DFT results

clean Ru(0001) vs. SiOCH modelled as methylated a-SiO2 with 2.8 Si-CH3/nm² and 1.4 OH/nm², initial uptake of RuO4 after the inhibitor thiophene (100 Pa; a full layer wherever it stays), precursor pressure at the surface 10 Pa by transition-state theory on r2SCAN+rVV10 (no better than guessing on published processes) (remark: this method missed its lab check on sticking probabilities; first steps on ideal surfaces, not a film's selectivity; one patch of a glass that a learned potential made; the slab may have a lower form; this approach missed its lab check on selectivity; uptake on Ru(0001) may be too high; uptake on SiOCH may be too low) -> log10 of the relative uptake rate on Ru(0001) versus SiOCH at 150 °C 13.2, log10 of the relative uptake rate on Ru(0001) versus SiOCH at 250 °C 11.5, log10 of the relative uptake rate on Ru(0001) versus SiOCH at 350 °C 10.2